Simulation summary

r2SCAN gives a thin film exposing the (001) face of CoFe (around 8 Å thick, {110} surface in the parent cubic setting, substitutional Ru on the outermost Fe sites) a theoretical energy gap of 0.00 eV.